MoAuSe4 (P2/m) by r2SCAN+rVV10 → calculated bandgap 0.0 eV